Computed values

Compound & System & Method & Remark & Standard deviation σ of the defect formation energy over sites neighbouring voids for intact H$_{2}$ in the 0 charge state [eV] \\
\hline
interstitial molecular H$_{2}$ in low-density amorphous InGaZnO$_{4}$ (ρ = 5.53 g/cm³) & E$_{F}$ at the CBM, relative to H$_{2}$ gas & HISS & a learned potential made the glass; not checked against measurements & 0.05 \\